With WC, we obtain for LiNbO3-type ZnSnO3 in R3c an average electron effective mass of 0.19 m₀.
Calculations on Cd4HgS5 in I-4 with r2SCAN yield an average electron effective mass of 0.13 m₀.
Calculations on LuNi2O6Ta in R3 with r2SCAN (remark: doubtful) yield an average electron effective mass of 3.67 m₀.
Calculations on K3NaAu2As2 in Pm with HLE17 yield an average electron effective mass of 0.34 m₀.
With r2SCAN, we obtain for Rb2Sb2Si in Ibam an average electron effective mass of 0.96 m₀.
Calculations on C8H6S2 in P2_1/c with r2SCAN+D3(BJ) (remark: doubtful: the k-points may have missed a band edge, or a crossing of bands) yield an average electron effective mass of 2.86 m₀.
Calculations on Br3CsMn in P6_3/mmc (-1% (0001) biaxial strain) with PBEsol+U (remark: not the ground state) yield an average electron effective mass of 1.34 m₀.
Calculations on AsCa4Cs4PSb2 in Ama2 with r2SCAN yield an average electron effective mass of 0.49 m₀.